{"formula": "O7 Se1 Te2", "sg": "Pmn21", "xc": "DD-r2SCANH with spin-orbit coupling", "theoretical E_g [eV]": 5.52}
{"formula": "spinel Mg2GeO4", "xc": "DD-RSH-CAM with spin-orbit coupling", "theoretical E_g [eV]": 7.20, "experimental value": "Mg2GeO4 (spinel, Fd-3m): optical gap = 5.1 eV (film, spectroscopic ellipsometry)"}
{"formula": "β-Ge3N4", "sg": "P63/m", "xc": "DD-RSH-CAM with spin-orbit coupling", "theoretical E_g [eV]": 4.33}
{"formula": "Ag1 Al2 Li1 Se4", "sg": "I-4", "xc": "r2SCAN", "theoretical E_g [eV]": 2.61}